LDA on PBEsol geometries run on cubic W [Im-3m], Ta randomly substituted for W, 6.0 per 100 lattice sites finished: density of states at the Fermi level = 0.42 states/(eV atom)
r2SCAN ΔSCF on r2SCAN+rVV10 geometries run on hydroxylated monoclinic HfO₂(-111) slab carrying 2.3 terminal OH groups, 2.3 bridging OH groups and 2.3 H₂O molecules per square nanometer of surface, S atom (bonded to H and C, and to Hf of the surface) of intact adsorbed EtSH, coverage 0.76 per nm² (remark: not checked against measurements) finished: core-level S 2p3/2 binding-energy shift (relative to S bonded to H and C in gaseous EtSH) = -0.46 eV, initial-state part of the S 2p3/2 shift (relative to S bonded to H and C in gaseous EtSH) = 1.08 eV, final-state (screening) part of the S 2p3/2 shift (relative to S bonded to H and C in gaseous EtSH) = -1.54 eV
LDA on r2SCAN+rVV10 geometries run on freestanding (011)-oriented monoclinic Hf₀.₅Zr₀.₅O₂ (P21/c) thin film with a thickness of 8 cation layers, Hf and Zr in alternate planes, with 1 HF taken up on each face per 38 Å² cell (remark: not checked against measurements; sensitive to the arrangement of H) finished: magnitude of the difference between its faces' vacuum levels = 0.07 eV
rev-vdW-DF2 run on Ni(CH₂CCH₂)/SiCl-covered δ-Ni₂Si(100) (b < a < c, Ni-terminated, 8.6 SiCl/nm²), 1.05 nm² cell (remark: the layer has a lower arrangement that the search missed) finished: longest Ni-C bond length within the adsorbate = 1.98 Å, longest C-H bond length within the adsorbate = 1.10 Å, longest C-C bond length within the adsorbate = 1.38 Å
PBEsol run on a 2-atom Ir cluster on bare Si(100), with buckled dimers (p(2×2)), lowest form found, including any reaction with the surface (remark: the same calculation in r2SCAN+rVV10 missed its lab check; may include a change of the surface itself; an atom lies within the surface; another search's cluster is lower in this method; it reacts with the surface, and a lower structure may well be missing) finished: binding energy per atom against isolated adatoms (positive if bound) = 0.15 eV, energy per atom relative to the bulk metal = 0.18 eV
HSE06 run on orthorhombic N₂OSi₂ [Cmc2₁], substitutional chromium impurity at the silicon site, charge 0, spin 1, about C1 symmetry, nucleus: Cr with 1 O at 1.73 Å and 3 N at 1.82 to 1.84 Å, part of the defect and with the most spin (remark: transition-metal guests' couplings missed their lab check; the orbital term is left out, and may be large) finished: principal ⁵³Cr hyperfine value (smallest in size) = 10.3 MHz, principal ⁵³Cr hyperfine value (middle in size) = 18.5 MHz, principal ⁵³Cr hyperfine value (largest in size) = 34.2 MHz, core-polarization part of the isotropic ⁵³Cr hyperfine coupling = 52.4 MHz
r2SCAN+rVV10 with HSE06 band edges run on stibnite S₃Sb₂ [Pnma], substitutional hafnium impurity at the antimony site, on the 4c site with 5 S neighbours at a mean 2.70 Å, with the pure elements as reservoirs (remark: not checked against measurements) finished: formation energy with Fermi level in mid gap = -3.72 eV, most stable charge with Fermi level in mid gap = 1 e
r2SCAN+rVV10 run on fluorinated anatase TiO2(101), with 5.2 terminal F and 5.2 bridging F per nm², after adsorbing 3.4 HF per nm², 1.16 nm² cell (remark: a rebuilt layer, which a real surface needn't reach; from a provisional projection) finished: mean ICOHP of the intact back bonds to F, O before the modification (surface Ti bonded to 1 F of the added atoms) = -4.16 eV, mean ICOHP of the intact back bonds to F, O after the modification (surface Ti bonded to 1 F of the added atoms) = -4.42 eV